Formula & System & Method & Remark & ²⁹Si HFC A$_{xx}$ (principal value of smallest magnitude) [MHz] & Middle principal silicon-29 HFC value by magnitude [MHz] & Largest-magnitude principal component of A(²⁹Si) [MHz] \\
\hline
Si & Cu$_{Si}$, charge 0, spin 1/2, about Cs symmetry, nucleus: Si with 4 Si at 2.34 to 2.36 Å, 2.34 Å from the atom with the most spin, mean of 2 alike & DFT-HSE06 & not the lowest state that a search found; not HSE06's ground state; may be spin-contaminated; sensitive to the k-mesh; the isotropic part lacks core polarization & -3.48 & -4.69 & -17.6 \\